Calculated properties

Calculations on a Zn atom (bonded to 4 O; 2.97 Å from the defect) at an O vacancy (charge +2; the missing O was bonded to 1 Ga and 2 Zn; nearest metals Zn at 2.3 Å, Zn at 3.0 Å, Ga at 3.4 Å, Zn at 3.5 Å and Ga at 3.6 Å) in amorphous InGaZnO4 with r2SCAN (remark: such values missed their lab check; a learned potential made the glass; includes a lasting rearrangement of the glass) yield a quadrupole coupling C_Q of ⁶⁷Zn of 33.0 MHz and a field-gradient asymmetry η of 0.67.